{"compound": "Ca5SiO4(AsO4)2", "space_group": "P2_12_12_1, #19", "method": "r2SCAN", "electron density-of-states effective mass [m₀]": 0.53, "conduction band effective density of states Nc at 300 K [cm^-3]": 9.8e+18, "energy distance from the lowest conduction band to the next [eV]": 0.43, "valence band DOS mass [m₀]": 22, "NV (300 K) [cm^-3]": 2.6e+21, "VB1–VB2 splitting [eV]": 0.00}
{"compound": "BaCu2", "space_group": "P6/mmm, #191", "method": "r2SCAN", "reflection dip wavelength λ_dip [nm]": 530, "minimum reflectance of the dip [%]": 47}